Computed values

I2BrCl in Cmc21, No. 36
functional: r2SCAN+rVV10 shifted to the HSE06 gap
refractive index at long wavelengths: 2.37
electronic permittivity: 5.62
refractive index at 589 nm: 2.65
birefringence at long wavelengths: 1.154
birefringence at 589 nm: 1.578
Abbe number: 5.4

Zr2RhAu6 in C2/m, No. 12
functional: r2SCAN meta-GGA
interband ε2 (0.5 eV): 47
interband ε2 (0.75 eV): 36
interband ε2 (1 eV): 27
interband ε2 (1.25 eV): 26
interband ε2 (1.5 eV): 24
interband ε2 (2 eV): 23

Fr2SnI6 in Fm-3m, No. 225
functional: HSE06 hybrid DFT
calculated band gap: 0.8 eV

C2H2N10Rb2 in P21/c, No. 14
functional: r2SCAN+rVV10
gap slope with pressure: -47.2 meV/GPa
calculated gap slope with log volume: 1.03 eV
calculated least direct gap slope with log volume: 0.79 eV
hydrostatic bulk modulus: 21.8 GPa

ordered Hg0.5Cd0.5Cl in R-3m, No. 166
functional: r2SCAN+rVV10 shifted to the HSE06 gap
refractive index at long wavelengths: 2.03
electronic permittivity: 4.13
refractive index at 589 nm: 2.18
birefringence at long wavelengths: 0.203
birefringence at 589 nm: 0.336
onset of direct absorption at 1 per μm: 2.92 eV

WCr4Pt in F-43m, No. 216
functional: r2SCAN meta-GGA
states at the Fermi level per eV per atom of its element (W 5d): 1.29
states at the Fermi level per eV per atom of its element (Cr 3d): 1.04
states at the Fermi level per eV per atom of its element (Pt 5d): 0.75

BaN2Br2 in P-3m1, No. 164
functional: r2SCAN+rVV10
mean electron effective mass: 2.60 m_e

thorium sesquiselenide in Pnma, No. 62
functional: r2SCAN+rVV10
mean Bader charge (Th): 1.89 e
mean Bader charge (Se): -1.26 e

LaZn2Sn2 in I4/mmm, No. 139
functional: r2SCAN meta-GGA
reflectance (450 nm): 59 %
reflectance (550 nm): 62 %
reflectance (633 nm): 64 %
reflectance (650 nm): 64 %

Ca2NiSbO6 in P-1, No. 2
functional: r2SCAN+U
gap slope with pressure: -4.8 meV/GPa
calculated gap slope with log volume: 0.72 eV
calculated least direct gap slope with log volume: 0.35 eV
log moment slope with log volume: 1.98
hydrostatic bulk modulus: 149 GPa

C10H8CoN8O2 in P-1
functional: r2SCAN+rVV10
electrons per atom (filled shells, N 2p): 3.2
band centre from the valence band top (filled shells, N 2p): -4.83 eV
electrons per atom (filled shells, H 1s): 0.6
band centre from the valence band top (filled shells, H 1s): -6.21 eV

TaW2 in I4/mmm, No. 139
functional: r2SCAN meta-GGA
mean interband ε2 from 800 to 2500 nm: 35

Y4SnTeSe2 in P2/m, No. 10
functional: r2SCAN+rVV10
colour CIELAB (L*): 64
colour CIELAB (a*): -1
colour CIELAB (b*): -1
colour CIELAB (C*): 1

NaSr2YF8 in I-4m2, No. 119
functional: HSE06 hybrid DFT
calculated least direct gap: 9.01 eV
calculated band gap with spin-orbit coupling: 8.98 eV

Hf2Fe5AlB2 in P4/mbm, No. 127
functional: r2SCAN meta-GGA
volume: 12 Å³/atom

LaTaN2S in P4mm
functional: r2SCAN meta-GGA
calculated least direct gap: 1.08 eV
calculated band gap with spin-orbit coupling: 1.06 eV

VCo3Zn2 in Cmmm, No. 65
functional: r2SCAN meta-GGA
bulk modulus: 165 GPa

Na5AgS3 in C2/c, No. 15
functional: r2SCAN + SOC
valence spin splitting: 0.00 meV
valence spin splitting coefficient α: 0.00 eV Å
conduction spin splitting: 0.00 meV
conduction spin splitting coefficient α: 0.00 eV Å

BaZn4 in I4/mmm
functional: r2SCAN meta-GGA
width of hyperbolic range: 0.00 eV
mean interband ε2 from 800 to 2500 nm: 34

CsPdH3 in P63/mmc
functional: r2SCAN meta-GGA
nearest neighbours (Pd–H): 1.80 Å
nearest neighbours (Cs–H): 3.21 Å

Zr5Ru4Al in P4/mmm, No. 123
functional: r2SCAN meta-GGA
reflectance (450 nm): 50 %
reflectance (550 nm): 54 %
reflectance (633 nm): 55 %
reflectance (650 nm): 55 %

Fr2HfS3 in Cmcm, No. 63
functional: r2SCAN+rVV10 shifted to the HSE06 gap
refractive index at long wavelengths: 2.10
electronic permittivity: 4.42
refractive index at 589 nm: 2.21
birefringence at long wavelengths: 0.099
birefringence at 589 nm: 0.169
Abbe number: 12

CsSbO2 in C2/c, No. 15
functional: HSE06 hybrid DFT
calculated least direct gap: 3.44 eV
calculated band gap with spin-orbit coupling: 3.41 eV
calculated least direct gap with spin-orbit coupling: 3.44 eV

Rb2KAgO in P4/mmm, No. 123
functional: r2SCAN+rVV10
distance to the next valence band: 0.00 eV

Sr2MnHfS5 in Cmc21, No. 36
functional: r2SCAN meta-GGA
electron density of states mass: 0.95 m_e
effective density of conduction states at 300 K: 2.3e+19 per cm³
distance to the next conduction band of its spin: 0.20 eV
hole mass: 5.5 m_e
hole density of states mass: 7.7 m_e
effective density of valence states at 300 K: 5.4e+20 per cm³

MgInF5 in C2/c, No. 15
functional: r2SCAN + SOC
valence spin splitting: 0.00 meV
valence spin splitting coefficient α: 0.00 eV Å
conduction spin splitting: 0.00 meV
conduction spin splitting coefficient α: 0.00 eV Å

zinc arsenate in P21/c, No. 14
functional: HSE06 hybrid DFT
calculated least direct gap: 4.22 eV
calculated band gap with spin-orbit coupling: 4.16 eV

SrRhSi2 in Cmcm, No. 63
functional: r2SCAN meta-GGA
interband ε2 (0.5 eV): 41
interband ε2 (0.75 eV): 32
interband ε2 (1 eV): 22
interband ε2 (1.25 eV): 18
interband ε2 (1.5 eV): 15
interband ε2 (2 eV): 8.5

NpP2O6F2 in C2/m, No. 12
functional: r2SCAN+rVV10
electron mass (along b): 3.3 m_e
electron mass (along a): 6.5 m_e

Li3V2F8 in P21/c, No. 14
functional: r2SCAN+U
plasma frequency: 0.36 eV
rms Fermi velocity: 0.48 ×10⁵ m/s
resistivity times mean free path: 194 ×10⁻¹⁶ Ω m²
lowest plasma frequency: 0.06 eV
highest plasma frequency: 0.55 eV
resistivity times mean free path along best axis: 87.0 ×10⁻¹⁶ Ω m²

BaAu10In in Pmmm, No. 47
functional: r2SCAN meta-GGA
interband ε2 (0.5 eV): 76
interband ε2 (0.75 eV): 59
interband ε2 (1 eV): 41
interband ε2 (1.25 eV): 26
interband ε2 (1.5 eV): 19
interband ε2 (2 eV): 12

bismuth ferrite in R-3, No. 148
functional: r2SCAN+U shifted to the HSE06 gap
onset of direct absorption at 1 per μm: 3.35 eV
calculated onset above band gap: 0.16 eV
onset of direct absorption at 10 per μm: 3.98 eV
direct absorption at 589 nm: 0.00 per μm
efficiency of an ideal solar cell 0.5 μm thick by direct absorption: 1.9 %